* trigonal BaMgVF6 (P-31c, No. 163): HSE06 max abs(m) in V atomic spheres 2.28 Bohr magnetons
* InTi2I6 (C2): HSE06 max abs(m) in Ti atomic spheres 1.67 Bohr magnetons